First-principles data

crystal	space group	functional	result
AlZnAsS	R3m, rhombohedral	HSE06+D3	volume 20.7 Å³/atom
Bi2O2Te	I4/mmm, tetragonal	r2SCAN	shear modulus 35 GPa; Young's modulus 92 GPa
Y4AgS2	Cmcm	HSE06	calculated band gap 0.00 eV
AlAsO3	Pnma, orthorhombic	G0W0 from r²SCAN	calculated band gap by G0W0 5.38 eV